Computed values

## LaYbSn (#139)
r2SCAN meta-GGA results
energy of formation: -0.80 eV per atom

## SrBePF (#129)
r2SCAN meta-GGA results
energy of formation: -2.13 eV per atom

## Fr₂NpS₃ (#15)
r2SCAN+rVV10 results
energy of formation: -1.61 eV per atom

## Ba₂Au₄ZnSn₃ (#115)
r2SCAN meta-GGA results
energy of formation: -0.62 eV per atom